Simulation summary

* Cd$_2$Sc$_{25}$N$_{27}$ (Immm), dopants close together: r²SCAN closest separation of the Cd atom pair 3.217 angstrom
* Ir$_7$CdV$_8$ (Fmmm), dopants close together: r²SCAN closest separation of the Cd atom pair 2.767 angstrom